Within DD-PBE0 on HSE06 geometries, O in an interstitial position in β-silicon nitride (charge -1, spin 1/2, about Cs symmetry, nucleus: N with 3 Si at 1.72 to 1.79 Å, 2.18 Å from the atom with the most spin) (remark: this charge is never the stable one) is found to have an isotropic ¹⁴N hyperfine coupling a of 10.8 MHz, an axial ¹⁴N hyperfine coupling b (A∥ = a + 2b) of 10.8 MHz, a quadrupole coupling eQVzz/h of ¹⁴N of -1.41 MHz and a net spin on the atom (in its Voronoi cell) of 0.181 electrons.